Calculated properties

AlP (F-43m) with Mg replacing 3.12% of the Al atoms (7.6×10²⁰ cm⁻³), periodic array of neutral dopants, at the undoped r2SCAN lattice, no spin-orbit coupling by TASK on r2SCAN geometries (remark: not checked against measurements) → number of mobile holes per impurity atom 1
HfO2/SiO2/strained-Si0.5Ge0.5(001) stack (Si in-plane lattice parameter), O atom (bonded to 2 Si at 1.64 Å with an angle of 163°; 2.4 Å into the amorphous SiO2 from the Si0.5Ge0.5/SiO2 interface at the channel's upper face) in a stack by r2SCAN ΔSCF on HSE06 geometries (remark: atoms' shifts narrowly missed their lab check; one small model of the interface; the alloy is an ordered stand-in) → O 1s core-electron binding-energy shift ΔEb against the interior average of the amorphous SiO2 on the top face of the channel 0.09 eV
reaction Rh(acac)(cod)* + O* → Rh(CH3C(O)CHC(CH2)O)(cod)* + OH* on Rh(111) precovered with 7.6 O per nm², 1.57 nm² cell, acac: acetylacetonate, cod: 1,5-cyclooctadiene by optB88-vdW//rev-vdW-DF2 (remark: the same calculation in rev-vdW-DF2 missed its lab check on clean surfaces' barriers; the layer rearranges into a higher form than its reference, and a lower one may exist; the layer has a lower arrangement that the search missed; the search may have missed a lower arrangement of the layer) → transition-state energy relative to the separately adsorbed reactants 1.42 eV
reaction in which peracetic acid oxidizes the Si–Sn bond of the SiGeSn model cluster SiH3–SnH3 in water, 3 further explicit waters, etchant at 1 mol/L, multistep oxidation by ωB97M-V/SMD//B3LYP-D4 (remark: this method missed its lab check) → largest free energy barrier at 25 °C measured from the reactants or any preceding minimum 101.6 kJ/mol, base-10 logarithm of the per-bond Eyring rate in s⁻¹ at 25 °C and an etchant concentration of 1 mol L⁻¹ -5.0, log k2 (Eyring, per bond, k2 in M⁻¹ s⁻¹, 25 °C, infinite dilution) -5.0
bare (0001)-oriented cobalt surface, C atom (in CH3Zn; bonded to 3 H and Zn) of reacted ZnMe2 (split into CH3Zn (on Co) and CH3 (on Co)), coverage 1.19 per nm² by r2SCAN+rVV10 (remark: other products may be lower) → C-H bond distance 1.09 Å, C-Zn bond distance 1.94 Å, vertical distance above the highest heavy atom of the adsorbate-free surface 4.0 Å
the reaction Ni(dmap)2* → Ni(dmap)* + dmap* on Al/Ni-terminated NiAl(110) precovered with 1.8 dmap per nm², 1.64 nm² cell, dmap: 1-dimethylamino-2-propoxide by rev-vdW-DF2 (remark: this method missed its lab check on clean surfaces' barriers; the layer rearranges into a higher form than its reference, and a lower one may exist; the search may have missed a lower arrangement of the layer; DFT didn't follow the whole path) → activation energy (Ea) relative to the adsorbed reactant state 1.00 eV
amorphous Al2O3 on an amorphous InGaZn4O7 substrate, Al atom (bonded to 3 O at 1.72 to 1.82 Å and 1 N at 1.90 Å; bonded to the added N; 0.6 Å into the amorphous InGaZn4O7 from the interface) at an O vacancy with added N (charge -1; 0.9 Å into the amorphous InGaZn4O7 from the interface) in a stack by PBEsol ΔSCF on HSE06 geometries (remark: atoms' shifts narrowly missed their lab check; one small model of the interface; the frozen core made Al's shifts 12% off in test molecules) → ΔBE (Al 2p, same atom, with defect minus without) -0.89 eV, contribution of initial-state effects to the aluminum 2p XPS shift compared with the same atom without the defect -0.80 eV, core-hole screening contribution to the Al 2p shift with respect to the same atom in the absence of the defect -0.09 eV
monoclinic ZrO2 (space group P21/c), Co on Zr's site, charge -1, spin 2, about C1 symmetry, nucleus: O with 1 Co at 1.95 Å and 2 Zr at 2.08 to 2.14 Å, 1.95 Å from the atom with the most spin by r2SCAN on HSE06 geometries → ¹⁷O quadrupolar coupling constant CQ -2.50 MHz, spin-up minus spin-down electron count in the atom's Voronoi cell 0.186 electrons